First-principles data

rev-vdW-DF2 predicts that an ordered monolayer of the amine C8H19N (R-NH2 → RNH2*, R = octyl) on bare Cu(110) surface (coverage 5.58 molecules nm⁻², 1 per surface cell) (remark: not checked against measurements) has a substrate workfunction (WF) before SAM deposition of 4.74 eV.